r²SCAN predicts that a neutral Cu-on-Al antisite in TiIrCuAl (F-43m) (32-atom cell) has a mean radial displacement of the defect's first coordination shell (positive outward) of 0.015 Å and a greatest distance moved by any host atom of 0.050 Å.
r²SCAN predicts that a neutral vacancy on the Mo sublattice in Mo3Zn (No. 223) (periodic cell with 32 atoms) has a mean radial displacement of the defect's first coordination shell (positive outward) of -0.003 Å and a greatest distance moved by any host atom of 0.069 Å.
r²SCAN gives a neutral vacancy on the S sublattice (site 3 of 5) in Cd6HgS5Se2 (No. 160) (periodic cell with 42 atoms) a mean radial displacement of the defect's first coordination shell (positive outward) of -0.272 Å and a greatest distance moved by any host atom of 0.644 Å.
r²SCAN gives a neutral vacancy on the I sublattice (site 1 of 2) in KBa2TlI6 (No. 146) (periodic cell with 30 atoms) a mean radial displacement of the defect's first coordination shell (positive outward) of -0.271 Å and a greatest distance moved by any host atom of 0.988 Å.
r²SCAN gives a neutral Fe-on-Cu antisite in quadruple perovskite SrFe4Cu3O12 (Im-3) (40-atom cell) (remark: doubtful) a mean radial displacement of the defect's first coordination shell (positive outward) of -0.001 Å and a greatest distance moved by any host atom of 0.118 Å.
GGA-PBEsol gives a neutral vacancy on the Se sublattice (site 2 of 2) in LaMn4Se8 (No. 166) (periodic cell with 26 atoms) (remark: doubtful: the cells may differ in a second way, such as a distortion that only some of them made, so their differences needn't come from the stated change) a mean radial displacement of the defect's first coordination shell (positive outward) of 0.393 Å and a greatest distance moved by any host atom of 1.181 Å.
r²SCAN gives a neutral vacancy on the Ge sublattice (next to 2 Ge and 2 Si) in SiGe (No. 146) (periodic cell with 32 atoms) a mean radial displacement of the defect's first coordination shell (positive outward) of -0.424 Å and a greatest distance moved by any host atom of 1.080 Å.
r2SCAN+D3(BJ) predicts that neutral In on the S site in In2SeS (No. 164) (periodic cell with 32 atoms) has a mean radial displacement of the defect's first coordination shell (positive outward) of 0.006 Å and a greatest distance moved by any host atom of 0.167 Å.
r²SCAN gives a neutral Ti vacancy (site 5 of 5) in Ti7WCu8 (Amm2) (32-atom cell) a mean radial displacement of the defect's first coordination shell (positive outward) of -0.085 Å and a greatest distance moved by any host atom of 0.247 Å.
r²SCAN gives a neutral Te-on-Zn antisite (site 2 of 3) in Hg2Zn5Te7 (I-4m2) (28-atom cell) a mean radial displacement of the defect's first coordination shell (positive outward) of 0.303 Å and a greatest distance moved by any host atom of 0.522 Å.
r²SCAN predicts that a neutral vacancy on the Pd sublattice (site 1 of 4) in Mg2TaPd9 (No. 123) (periodic cell with 24 atoms) has a mean radial displacement of the defect's first coordination shell (positive outward) of -0.059 Å and a greatest distance moved by any host atom of 0.093 Å.
r²SCAN predicts that a neutral Zn vacancy (site 2 of 2) in Ca4Zn3In (I4/mmm) (32-atom cell) has a mean radial displacement of the defect's first coordination shell (positive outward) of 0.026 Å and a greatest distance moved by any host atom of 0.095 Å.
r²SCAN predicts that neutral P on the As site (site 2 of 2) in In7P3As4 (No. 44) (periodic cell with 28 atoms) has a mean radial displacement of the defect's first coordination shell (positive outward) of -0.060 Å and a greatest distance moved by any host atom of 0.070 Å.
r²SCAN predicts that a neutral Ni-on-Fe antisite in Fe2Pt3Ni3 (Pmmm) (32-atom cell) has a mean radial displacement of the defect's first coordination shell (positive outward) of -0.001 Å and a greatest distance moved by any host atom of 0.018 Å.
r²SCAN predicts that a neutral Pd-on-Ni antisite (site 1 of 3) in Hf2PdNi3Al2 (P-4m2) (32-atom cell) has a mean radial displacement of the defect's first coordination shell (positive outward) of 0.051 Å and a greatest distance moved by any host atom of 0.059 Å.
GGA-PBEsol predicts that a neutral vacancy on the In sublattice (site 1 of 2) in RbScIn2Cl6 (No. 146) (periodic cell with 30 atoms) has a mean radial displacement of the defect's first coordination shell (positive outward) of 0.294 Å and a greatest distance moved by any host atom of 3.037 Å.
r²SCAN gives a neutral vacancy on the Ag sublattice in BaAg2ZnF8 (No. 2) (periodic cell with 36 atoms) a mean radial displacement of the defect's first coordination shell (positive outward) of 0.656 Å and a greatest distance moved by any host atom of 1.885 Å.
r²SCAN predicts that a neutral vacancy on the O sublattice (site 3 of 4) in La3TiAl2O9 (No. 65) (periodic cell with 30 atoms) has a mean radial displacement of the defect's first coordination shell (positive outward) of 0.045 Å and a greatest distance moved by any host atom of 0.149 Å.
r²SCAN predicts that a neutral vacancy on the Co sublattice in Mn2CoAl3 (No. 123) (periodic cell with 24 atoms) has a mean radial displacement of the defect's first coordination shell (positive outward) of -0.041 Å and a greatest distance moved by any host atom of 0.068 Å.
rVV10 predicts that a neutral vacancy on the Ta sublattice (site 2 of 2) in Ta2WVS8 (No. 25) (periodic cell with 24 atoms) has a mean radial displacement of the defect's first coordination shell (positive outward) of -0.071 Å and a greatest distance moved by any host atom of 0.509 Å.
r²SCAN predicts that neutral Pt on the Pd site in Pt4PdAu (No. 123) (periodic cell with 24 atoms) has a mean radial displacement of the defect's first coordination shell (positive outward) of -0.002 Å and a greatest distance moved by any host atom of 0.023 Å.
r²SCAN gives neutral Ni on the Sb site (next to 3 Ni and 1 Sb) in Ni3AuSb8 (No. 148) (periodic cell with 48 atoms) a mean radial displacement of the defect's first coordination shell (positive outward) of -0.070 Å and a greatest distance moved by any host atom of 0.350 Å.
r²SCAN predicts that a neutral vacancy on the W sublattice (site 2 of 2) in TaNbW2Co12 (No. 156) (periodic cell with 48 atoms) has a mean radial displacement of the defect's first coordination shell (positive outward) of -0.057 Å and a greatest distance moved by any host atom of 0.122 Å.
r²SCAN gives a neutral Co-on-Cu antisite in CoNi2Cu (P4/mmm) (32-atom cell) a mean radial displacement of the defect's first coordination shell (positive outward) of -0.011 Å and a greatest distance moved by any host atom of 0.026 Å.
GGA-PBEsol predicts that a neutral vacancy on the Zn sublattice (6-fold site) in Ba2Zn3In2 (No. 12) (periodic cell with 28 atoms) has a mean radial displacement of the defect's first coordination shell (positive outward) of -0.118 Å and a greatest distance moved by any host atom of 0.189 Å.
r²SCAN predicts that a neutral vacancy on the Ga sublattice (next to 6 Ga and 6 Mo) in TiMo3Ga2C2 (No. 156) (periodic cell with 32 atoms) has a mean radial displacement of the defect's first coordination shell (positive outward) of -0.003 Å and a greatest distance moved by any host atom of 0.053 Å.
r²SCAN predicts that neutral Mg on the Ti site in MgTi4O8 (No. 119) (periodic cell with 26 atoms) has a mean radial displacement of the defect's first coordination shell (positive outward) of 0.066 Å and a greatest distance moved by any host atom of 0.114 Å.
r²SCAN predicts that a neutral vacancy on the Co sublattice in MoCoNi2 (No. 139) (periodic cell with 36 atoms) has a mean radial displacement of the defect's first coordination shell (positive outward) of -0.019 Å and a greatest distance moved by any host atom of 0.042 Å.
r²SCAN gives a neutral Cd vacancy (site 1 of 4) in Cd4Zn2S5Te (Cm) (24-atom cell) a mean radial displacement of the defect's first coordination shell (positive outward) of 0.013 Å and a greatest distance moved by any host atom of 0.289 Å.
r2SCAN+D3(BJ) predicts that a neutral Se vacancy (6-fold site) in Sb4Se3 (R-3m) (28-atom cell) has a mean radial displacement of the defect's first coordination shell (positive outward) of -0.111 Å and a greatest distance moved by any host atom of 0.471 Å.
r²SCAN gives a neutral Co-on-Y antisite in YCoBN (P4/nmm) (32-atom cell) a mean radial displacement of the defect's first coordination shell (positive outward) of 0.031 Å and a greatest distance moved by any host atom of 0.087 Å.
r²SCAN gives a neutral vacancy on the Pt sublattice in MgRh2Pt (No. 123) (periodic cell with 32 atoms) a mean radial displacement of the defect's first coordination shell (positive outward) of -0.025 Å and a greatest distance moved by any host atom of 0.075 Å.